According to rev-vdW-DF2//r²SCAN+rVV10, the reaction O-H* + HfCl4 → O-HfCl3* + HCl (first ligand exchange) on α-quartz SiO2(0001) with 9.7 geminal silanols per nm² (1.44 nm² simulation cell) (remark: r2SCAN+rVV10 missed its lab check on barriers; a higher saddle may lie on the way) has a ΔE‡ (from the adsorbed state) of 0.63 eV, a ΔE‡ measured from the infinitely separated reactants of -0.20 eV, an energy barrier of the reverse surface reaction, from adsorbed products of 0.28 eV and a ΔE‡_overall, largest rise from any state to a subsequent one, desorption step included of 0.66 eV.
At the RPBE//r²SCAN+rVV10 level, the etch step (*Ge)(*Si)SiF2 + HF(g) → (*Si)SiF3 + *GeH (HF breaking the Si-Ge back bond; once the site has reacted with 1 F2; Ge in place of one of the site's Si neighbours) on F-terminated Si(100)-(2×1), one F per dimer atom (in-plane supercell area: 1.18 nm2) (remark: r2SCAN+rVV10 missed its lab check on barriers) shows a barrier height measured from the adsorbed state of 1.33 eV, a relative energy of the transition state, with the separated reactants as zero of 1.39 eV, a reverse barrier of 1.99 eV and a maximum energy climb along the reaction path, from any state to a later one of 1.39 eV.